First-principles data

DFT (LDA) run on Ga7AlSe8 (space group P3m1) finished: direction-averaged hole mass m_h (harmonic mean) = 0.252 m_e
DFT-PBEsol run on CdAg2SiSe4 (space group I-42m) (remark: doubtful) finished: direction-averaged hole mass m_h (harmonic mean) = 0.666 m_e
PBEsol+D3(BJ) run on P4SO6 (space group P21/c), at 1 GPa finished: direction-averaged hole mass m_h (harmonic mean) = 0.860 m_e
DFT-PBEsol run on Mg2PAs3 (space group Cmc21) finished: direction-averaged hole mass m_h (harmonic mean) = 0.192 m_e, Voigt–Reuss–Hill shear modulus = 17.32 GPa, Young's modulus E in the Hill approximation = 46.79 GPa, ν_H = 0.350, longitudinal wave speed c_L in a polycrystal = 4.654 km/s